{"compound": "LiVPO₄", "space_group": "Cmcm, #63", "system": "at 600 K", "method": "r2SCAN+U", "lattice thermal conductivity along the a axis [W/m·K]": 7.2, "κ_lat (b axis) [W/m·K]": 6.4, "κ_L along c [W/m·K]": 7.1}
{"compound": "cubic Cr₃B₇O₁₃I boracite", "system": "at 300 K", "method": "r2SCAN+U", "lattice component of thermal conductivity (κ_l) [W/m·K]": 5.1, "isotope-pure lattice thermal conductivity (LTC) [W/m·K]": 5.3, "lattice thermal conductivity including grain-boundary scattering (100 nm grains) [W/m·K]": 3.6, "lattice thermal diffusivity [mm²/s]": 2.1, "isochoric heat capacity per unit volume [MJ/(m³ K)]": 2.41, "heat-capacity-weighted anharmonic phonon linewidth as a percentage of frequency": 3.5}
{"compound": "Mg₃IrO₆", "space_group": "R3̄, #148", "system": "at 600 K", "method": "r2SCAN", "lattice component of thermal conductivity (κ_l) [W/m·K]": 2.9, "isotope-pure lattice thermal conductivity (LTC) [W/m·K]": 2.9, "lattice thermal conductivity including grain-boundary scattering (100 nm grains) [W/m·K]": 2.5, "lattice thermal diffusivity [mm²/s]": 0.83, "isochoric heat capacity per unit volume [MJ/(m³ K)]": 3.53, "heat-capacity-weighted anharmonic phonon linewidth as a percentage of frequency": 5.7}
{"compound": "ZnIr2S4", "space_group": "Fd-3m", "system": "at 600 K", "method": "r2SCAN", "lattice component of thermal conductivity (κ_l) [W/m·K]": 13, "isotope-pure lattice thermal conductivity (LTC) [W/m·K]": 13, "lattice thermal conductivity including grain-boundary scattering (100 nm grains) [W/m·K]": 6.4, "lattice thermal diffusivity [mm²/s]": 5.9, "isochoric heat capacity per unit volume [MJ/(m³ K)]": 2.24, "heat-capacity-weighted anharmonic phonon linewidth as a percentage of frequency": 0.91}
{"compound": "orthorhombic MgSnN₂", "system": "at 300 K", "method": "r2SCAN", "lattice thermal conductivity along the a axis [W/m·K]": 44, "κ_lat (b axis) [W/m·K]": 43, "κ_L along c [W/m·K]": 48}
{"compound": "Sr3LaP3", "space_group": "P213", "system": "at 600 K", "method": "r2SCAN+rVV10", "lattice component of thermal conductivity (κ_l) [W/m·K]": 1.1, "isotope-pure lattice thermal conductivity (LTC) [W/m·K]": 1.1, "lattice thermal conductivity including grain-boundary scattering (100 nm grains) [W/m·K]": 0.95, "lattice thermal diffusivity [mm²/s]": 0.73, "isochoric heat capacity per unit volume [MJ/(m³ K)]": 1.48, "heat-capacity-weighted anharmonic phonon linewidth as a percentage of frequency": 4.3}
{"compound": "CoGe", "space_group": "Pnma", "system": "at 600 K", "method": "r2SCAN", "lattice thermal conductivity along the a axis [W/m·K]": 9.6, "κ_lat (b axis) [W/m·K]": 6.9, "κ_L along c [W/m·K]": 6.9}
{"compound": "Ca₂LaAgF₈", "space_group": "I4/mmm, #139", "system": "at 300 K", "method": "r2SCAN", "lattice component of thermal conductivity (κ_l) [W/m·K]": 2.8, "isotope-pure lattice thermal conductivity (LTC) [W/m·K]": 2.9, "lattice thermal conductivity including grain-boundary scattering (100 nm grains) [W/m·K]": 2.2, "lattice thermal diffusivity [mm²/s]": 1.1, "isochoric heat capacity per unit volume [MJ/(m³ K)]": 2.54, "heat-capacity-weighted anharmonic phonon linewidth as a percentage of frequency": 5.0}
{"compound": "BaAl₄Se₇", "space_group": "Pc, #7", "system": "at 300 K", "method": "r2SCAN+rVV10", "lattice component of thermal conductivity (κ_l) [W/m·K]": 0.50, "isotope-pure lattice thermal conductivity (LTC) [W/m·K]": 0.51, "lattice thermal conductivity including grain-boundary scattering (100 nm grains) [W/m·K]": 0.47, "lattice thermal diffusivity [mm²/s]": 0.35, "isochoric heat capacity per unit volume [MJ/(m³ K)]": 1.44, "heat-capacity-weighted anharmonic phonon linewidth as a percentage of frequency": 5.2}
{"compound": "SiSeS", "space_group": "Ima2, #46", "system": "at 300 K", "method": "r2SCAN+rVV10", "lattice component of thermal conductivity (κ_l) [W/m·K]": 4.6, "isotope-pure lattice thermal conductivity (LTC) [W/m·K]": 4.7, "lattice thermal conductivity including grain-boundary scattering (100 nm grains) [W/m·K]": 3.5, "lattice thermal diffusivity [mm²/s]": 3.5, "isochoric heat capacity per unit volume [MJ/(m³ K)]": 1.34, "heat-capacity-weighted anharmonic phonon linewidth as a percentage of frequency": 1.8}
{"compound": "SrPt₂O₆", "space_group": "P3̄1m, #162", "system": "at 300 K", "method": "r2SCAN", "remark": "metallic, and in good metals electrons carry most of the heat; the lattice part leaves out scattering by electrons, so may be too high", "lattice thermal conductivity along the a axis [W/m·K]": 9.4, "κ_lat (b axis) [W/m·K]": 9.4, "κ_L along c [W/m·K]": 3.1}
{"compound": "SrMn4O8", "space_group": "C2/m", "system": "at 300 K", "method": "r2SCAN+U", "lattice thermal conductivity along the a axis [W/m·K]": 9.4, "κ_lat (b axis) [W/m·K]": 19, "κ_L along c [W/m·K]": 6.6}
{"compound": "Ba₃Zr₂TiO₉", "space_group": "P3̄m1, #164", "system": "at 300 K", "method": "r2SCAN", "lattice thermal conductivity along the a axis [W/m·K]": 5.4, "κ_lat (b axis) [W/m·K]": 5.4, "κ_L along c [W/m·K]": 5.5}
{"compound": "LiSr₄Si₄N₈F", "space_group": "P4nc, #104", "system": "at 600 K", "method": "r2SCAN", "lattice component of thermal conductivity (κ_l) [W/m·K]": 3.2, "isotope-pure lattice thermal conductivity (LTC) [W/m·K]": 3.2, "lattice thermal conductivity including grain-boundary scattering (100 nm grains) [W/m·K]": 2.6, "lattice thermal diffusivity [mm²/s]": 1.2, "isochoric heat capacity per unit volume [MJ/(m³ K)]": 2.77, "heat-capacity-weighted anharmonic phonon linewidth as a percentage of frequency": 5.2}
{"compound": "Y₂O₂(CN₂)", "space_group": "P3̄m1, #164", "system": "at 300 K", "method": "r2SCAN", "lattice component of thermal conductivity (κ_l) [W/m·K]": 9.6, "isotope-pure lattice thermal conductivity (LTC) [W/m·K]": 9.6, "lattice thermal conductivity including grain-boundary scattering (100 nm grains) [W/m·K]": 7.1, "lattice thermal diffusivity [mm²/s]": 4.5, "isochoric heat capacity per unit volume [MJ/(m³ K)]": 2.15, "heat-capacity-weighted anharmonic phonon linewidth as a percentage of frequency": 1.8}
{"compound": "Ru₂B₃", "space_group": "P6₃/mmc, #194", "system": "at 600 K", "method": "r2SCAN", "remark": "metallic, and in good metals electrons carry most of the heat; by r2SCAN, their part is 140 W/(m K) at 300 K; the lattice part leaves out scattering by electrons, so may be too high", "lattice component of thermal conductivity (κ_l) [W/m·K]": 40, "isotope-pure lattice thermal conductivity (LTC) [W/m·K]": 48, "lattice thermal conductivity including grain-boundary scattering (100 nm grains) [W/m·K]": 25, "lattice thermal diffusivity [mm²/s]": 10, "isochoric heat capacity per unit volume [MJ/(m³ K)]": 3.96, "heat-capacity-weighted anharmonic phonon linewidth as a percentage of frequency": 0.64}